| formula | symmetry | system | theory | mean electron mass [electron masses] |
|---|---|---|---|---|
| Ge3Si3N8 | P-6 | +3% uniaxial strain along [0001] | GGA-PBEsol | 0.36 |
| Mg2GeO4 | P-3m1 | -0.8% uniaxial strain along [11-20] | r²SCAN+D3(BJ) | 0.40 |
| LaScAl2O6 | P4/mmm, No. 123 | at the lattice parameters of LaYAl2O6 | DFT-LDA | 0.75 |
| cubic perovskite CsCaF3 | - | (001) plane strained biaxially by +3%, remaining dimensions unchanged | GGA-PBE | 0.47 |